r2SCAN run on AlIr2Mg2 [Immm], (010) facet, d_slab = 11.1 Å finished: E_vac − EF = 3.89 eV
r2SCAN run on Au2RhSc [I-4m2] finished: lattice parameter a = 4.080 Å, c-axis length = 8.043 Å
OFR2 run on Pd5PtY2 [Pbam], neutral platinum-on-yttrium antisite, 32-atom supercell finished: electronic density of states near the Fermi level (within about 0.4 eV) = 0.682 states/eV per atom
PBEsol run on CoAg [P-6m2], Cd substituting for Ag (next to 9 Ag and 3 Co), 1 in 27 finished: lattice parameter a = 2.696 Å, c-axis length = 13.08 Å, avg. dopant–NN distance (12 neighbors) = 2.779 Å, change in average atomic volume = 0.312 %
PBEsol run on Pd5ScTe [P4/mmm], selenium dopant on a tellurium site, 1-in-4 replacement finished: substitution energy E_sub = 0.19 eV
HSE12s run on PdPtMg3, (001)-oriented film, t_film ≈ 9 Å, surface ∥ parent {110}_tet, Ag replacing the outermost Mg finished: E_vac − EF = 4.45 eV
LDA run on NiPt4Ba2Ge3 [P-4m2], neutral nickel-on-germanium antisite (4-fold site), 30-atom simulation cell, with respect to the elemental phases (remark: doubtful: it includes the strain energy of another functional's geometry) finished: E_f = 1.77 eV
r2SCAN run on CuV2 [Fmmm] finished: cell volume per atom = 12.7 Å³/atom
WC run on AgNCO [R-3], Cd substituting for Ag, 8.33% Cd finished: total spin moment ms of the cell = 0.999 μB, highest spin magnetic moment among all atomic sites = 0.183 μB
r²SCAN+D3(BJ) run on CdCa2I6 [P-31m], two-dimensional structure, 1-layer-thick film finished: formation energy from the elements = -1.66 eV atom⁻¹
r2SCAN run on GaIn2Mg [I-4m2] finished: lattice parameter a = 4.419 Å, c-axis length = 9.124 Å, crystal density = 6.032 g/cm^3, average nearest-neighbor distance = 3.125 Å, smallest interatomic separation = 3.125 Å
TASK run on NbCuO3 [R-3] finished: me* = 2.42 mₑ
LDA run on TaSc10Ge5 [Amm2], large pair separation finished: electronic density of states near the Fermi level (within about 0.4 eV) = 0.845 states/eV per atom
LDA run on Ni2Se3 [R-3c], (0001) facet, d_slab = 7.8 Å (remark: doubtful: it includes the strain energy of another functional's geometry) finished: surface energy γ = 0.46 J m-2
LDA run on Ni3Al (trinickel aluminide) [P63/mmc], (10-10) facet, d_slab = 8.7 Å finished: magnetic moment = 0.08 μ_B/atom
HSE06 run on Au6ZrMg [C2/m] finished: electronic density of states near the Fermi level (within about 0.4 eV) = 0.289 states/eV per atom
v2-sregTM run on PdNi5 [P-62m], (10-10) surface, 15.1 Å film finished: E_vac − EF = 4.51 eV
rVV10 run on ordered MoS1.5Te0.5 [C2/m] finished: lowest zone-center optical phonon frequency (negative if imaginary) = 22.97 cm⁻¹
HSE06 run on Cu2Ba3Si4 [C2/m], (001) facet, d_slab = 8.7 Å finished: electronic density of states near the Fermi level (within about 0.2 eV) = 0.606 states/eV per atom
MS0 run on Ga3PtBa [I4mm] finished: electronic density of states near the Fermi level (within about 0.4 eV) = 0.477 states/eV per atom
LAK run on Al3YC3 [P63/mmc], lead dopant on an aluminum site (3-fold site), 1-in-18 replacement finished: calculated largest gap near EF = 0.365 eV, calculated HOMO-LUMO energy gap ΔEHL = 0.000 eV
r2SCAN run on ordered BaCaSnAs0.5P1.5 [Cm] finished: formation energy from the elements = -0.99 eV atom⁻¹
optPBE-vdW run on Nb2B3 [Cmcm], (001) facet, d_slab = 9.3 Å finished: E_vac − EF = 4.40 eV
r²SCAN+rVV10 run on Th3P4-type trizirconium tetranitride, lithium dopant on a zirconium site, 1-in-12 replacement (remark: doubtful: the cell isn't fully relaxed) finished: total spin moment ms of the cell = 0.771 μB, highest spin magnetic moment among all atomic sites = 0.113 μB
BEEF-vdW run on ordered Ta0.25Nb0.75As0.125P0.875 [Pm] finished: calculated HOMO-LUMO energy gap ΔEHL = 0.000 eV
r2SCAN run on CoNa3O2 [P42/mnm], (100) facet, d_slab = 4.6 Å finished: EA = 1.30 eV
r2SCAN run on Ru2Rh3CoAl6 [I4/mmm], neutral Rh vacancy (14-fold site), 24-atom cell finished: electronic density of states near the Fermi level (within about 0.4 eV) = 0.235 states/eV per atom
r²SCAN+D3(BJ) run on V2PtTe6 [C2/m], two-dimensional structure, 1-layer-thick film finished: electronic density of states near the Fermi level (within about 0.2 eV) = 0.448 states/eV per atom, spin polarization near the Fermi level = 48.79 %, highest spin magnetic moment among all atomic sites = 1.729 μB
optPBE-vdW run on Ta2Pd9Ni [P4/mmm], neutral Ni vacancy, 48-atom cell finished: electronic density of states near the Fermi level (within about 0.4 eV) = 0.570 states/eV per atom, spin polarization near the Fermi level = -21.58 %, highest spin magnetic moment among all atomic sites = 0.804 μB
LDA run on WZnAl2 [I-4m2], Ta substituting for W, 1 in 9 finished: electronic density of states near the Fermi level (within about 0.4 eV) = 0.228 states/eV per atom
r2SCAN run on Sc5Fe [C2/m] finished: smallest interatomic separation = 2.626 Å
HSE06 run on Ir4TiSc3 [P4/mmm], (110) facet, d_slab = 4.4 Å finished: E_vac − EF = 3.93 eV